Simulation summary

Compound; Theory; Remark; Enthalpy of reaction at 298 K [kJ mol⁻¹]
gas-phase ligand-exchange reaction WOF4 + SiH2Cl2 → WH(O)F3 + SiHCl2F; r²SCAN-D4//ωB97X-D3(BJ); not checked against measurements; -0.7
the gas-phase oxidative addition RuH2(PF3)3 + SiH2Cl2 → RuH3(SiHCl2)(PF3)3; r²SCAN-D4//ωB97X-D3(BJ); the same calculation in ωB97M-V missed its lab check on transition metals' reaction enthalpies; -135.7
gas-phase ligand-exchange reaction Hf(CH3)3I + Al(CH3)3 → Hf(CH3)4 + Al(CH3)2I; PW6B95-D3(BJ)//ωB97X-D3(BJ); not checked against measurements; 39.1
gas-phase ligand-exchange reaction W(CH3)3Cl3 + Al(CH3)3 → W(CH3)4Cl2 + Al(CH3)2Cl; r²SCAN-D4//ωB97X-D3(BJ); not checked against measurements; -54.0